First-principles data

| Formula | Space group | Theory | Energy required to release solid manganese [eV per Mn atom] |
|---|---|---|---|
| rhombohedral Mn5Rh4Pt | R-3m | r2SCAN | 0.81 |